Within DFT-r2SCAN, Ba2MgAu4Al3 [P-4m2] is found to have an occupation n_5p per Ba atom of 6.0, a barium 5p band centre (filled states only, Fermi level at zero) of -13.55 eV, an occupation n_5d per Au atom of 9.7, a gold 5d band centre (filled states only, Fermi level at zero) of -5.05 eV, an occupation n_3p per Al atom of 2.6 and an aluminum 3p band centre (filled states only, Fermi level at zero) of -2.70 eV.
Within DFT-r2SCAN, MoZn$_7$ [Fm-3m, cubic] (remark: metallic, and in good metals electrons carry most of the heat) is found to have an electron thermal conductivity k$_e$ at 300 K (WF law) of 43 W/(m·K), a Pugh's ratio B/G of 2.29, a longitudinal sound velocity of 4.82 km/s, a speed of sound (transverse waves) of 2.53 km/s, an average speed of sound of 2.83 km/s, a Debye temperature (Θ$_D$) of 348 K and a minimal lattice thermal conductivity (k$_{min}$) of 0.93 W/(m·K).
LaNiCuGaSn [P4/nmm] was studied in DFT-r2SCAN, where its N(E$_F$) equals 0.59 per eV per atom.
Mg$_3$TiPt$_2$ [Fd-3m, cubic] was studied in DFT-r2SCAN, where its atomic volume equals 17.8 Å3/atom.
La8Co2Rh3 [C2/m] was studied in DFT-r2SCAN, where its occupation n_4d per Rh atom equals 8.3 and its rhodium 4d band centre (filled states only, Fermi level at zero) equals -2.76 eV.
In$_2$O(TeO$_3$)$_2$ [C2/c, monoclinic] was studied in DFT-r2SCAN, where its heat of formation equals -1.36 eV per atom.
Within DFT-r2SCAN, HfRh [Immm, orthorhombic] is found to have a volume-specific absorption cross-section σ$_{abs}$/V of a small sphere in H₂O (400–700 nm) of 14 μm²/μm³ and a volume-specific absorption cross-section σ$_{abs}$/V of a small sphere in H₂O (700–1350 nm) of 5.1 μm²/μm³.
zinc metatitanate [R-3c, rhombohedral] was studied in DFT-r2SCAN, where its heat of formation equals -2.60 eV per atom. Experiment gives ZnTiO3 (R-3) a formation enthalpy of -309.1 kcal/mol, or -2.681 eV/atom (298 K).
Hg(SeH)Br [Cm, monoclinic] was studied in r²SCAN+rVV10, where its mean Hg Bader volume equals 26.3 Å3, its mean H Bader volume equals 6.8 Å3, its mean Se Bader volume equals 28.6 Å3 and its mean Br Bader volume equals 37.5 Å3.
calcium chloride iodide [C2/m, monoclinic] was studied in r²SCAN+rVV10, where its B$_0$ equals 15 GPa.
Zn$_4$Ta$_2$O$_9$ [P-1, triclinic] was studied in DFT-r2SCAN, where its elastic stiffness C11 equals 226 GPa, its elastic stiffness C12 equals 104 GPa, its elastic stiffness C13 equals 109 GPa, its elastic stiffness C22 equals 202 GPa, its elastic stiffness C23 equals 110 GPa and its elastic stiffness C33 equals 202 GPa.
Mn$_3$RhN antiperovskite was studied in DFT-r2SCAN, where its interband ε$_2$ at 0.5 eV equals 73, its interband ε$_2$ at 0.75 eV equals 33, its interband ε$_2$ at 1 eV equals 33, its interband ε$_2$ at 1.25 eV equals 31, its interband ε$_2$ at 1.5 eV equals 24 and its interband ε$_2$ at 2 eV equals 19.
Within DFT-r2SCAN, Cu$_2$HgSiSe$_2$S$_2$ [C2, monoclinic] is found to have a Pugh's ratio B/G of 2.62, a longitudinal sound velocity of 4.37 km/s, a speed of sound (transverse waves) of 2.20 km/s, an average speed of sound of 2.46 km/s, a Debye temperature (Θ$_D$) of 267 K and a minimal lattice thermal conductivity (k$_{min}$) of 0.64 W/(m·K).
C$_{30}$H$_{32}$N$_2$ [P-1, triclinic] was studied in r²SCAN+rVV10, where its calculated minimum direct band gap equals 3.70 eV.
PdPtSe$_4$ [C2/m, monoclinic] was studied in r²SCAN+rVV10, where its N(E$_F$) including spin-orbit coupling equals 0.32 per eV per atom.
Within r²SCAN+rVV10 shifted to the HSE06 gap, Cd$_3$AsBrCl$_2$ [Pm, monoclinic] is found to have a calculated absorption onset relative to the band gap of 0.09 eV, a direct absorption onset at α = 10 μm⁻¹ of 2.97 eV, an absorption coefficient at 589 nm from direct transitions of 1.9 per μm and an ideal solar conversion efficiency of a 0.5 micron thick PV cell without phonon-assisted absorption of 24.0 %.
C3H12Ag2Br2N6S3 [P2/c] was studied in r²SCAN+rVV10, where its density of states effective mass for electrons equals 0.80 m0, its effective density of states at the conduction band edge at 300 K equals 1.8e+19 per cm³, its E$_{CB2}$ − E$_{CB1}$ equals 0.12 eV, its m$_h$ equals 1.9 m0, its valence band DOS mass equals 2.9 m0 and its N$_v$ at 300 K equals 1.2e+20 per cm³.
Ca2Ag7Al12 [P-6] was studied in DFT-r2SCAN, where its free-carrier plasma energy without interband screening equals 3.98 eV, its smallest eigenvalue of the unscreened plasma frequency tensor equals 3.37 eV, its lowest plasmon energy equals 13.25 eV, its localised surface plasmon Q factor (−ε$_1$/ε$_2$) for 633 nm light equals 0.30, its total solar absorptance of an opaque surface equals 29 % and its daylight transmittance of a 10 nm film equals 15 %.
ordered Ba$_{0.8}$Sr$_{0.2}$SnO$_3$ [P4/mmm, tetragonal] was studied in DFT-r2SCAN, where its shear modulus equals 102 GPa, its Young's modulus E equals 253 GPa, its Poisson's ratio (μ) equals 0.24, its crystallographic density D$_x$ equals 7.00 g/cc, its K equals 160 GPa and its universal elastic anisotropy index equals 0.00.
Ba8BiSb3I4 [R-3m] was studied in r²SCAN+rVV10, where its occupation n_5s per Sb atom equals 1.8, its Sb 5s-band center vs. VBM (occupied states) equals -7.33 eV, its occupation n_5p per Sb atom equals 5.0, its Sb 5p-band center vs. VBM (occupied states) equals -0.49 eV, its occupation n_5p per I atom equals 5.7 and its I 5p-band center vs. VBM (occupied states) equals -3.79 eV.
Sr3MgGe2 [Ibam] was studied in DFT-r2SCAN, where its elastic stiffness C44 equals 18.5 GPa, its elastic stiffness C55 equals 29.2 GPa and its elastic stiffness C66 equals 29.5 GPa.
CsZnBr$_3$ [C2/m, monoclinic] was studied in r²SCAN+rVV10, where its m$_h$* at 5° from [10−1] equals 0.81 m0, its hole eff. mass (b direction) equals 2.3 m0 and its m$_h$* (31° from c*) equals 6.9 m0.
NbRu$_2$P$_{12}$ [C2/c, monoclinic] was studied in DFT-r2SCAN, where its occupation n_4d per Nb atom equals 4.5, its niobium 4d band centre (filled states only, Fermi level at zero) equals -2.92 eV, its occupation n_4d per Ru atom equals 7.3, its ruthenium 4d band centre (filled states only, Fermi level at zero) equals -3.61 eV, its occupation n_3p per P atom equals 3.4 and its phosphorus 3p band centre (filled states only, Fermi level at zero) equals -5.25 eV.
Ca$_2$Pd$_3$O$_8$ [R-3m, rhombohedral] was studied in DFT-r2SCAN, where its m$_n$* parallel to the (001) plane equals 1.9 m0 and its electron effective mass along the c axis equals 1.5 m0.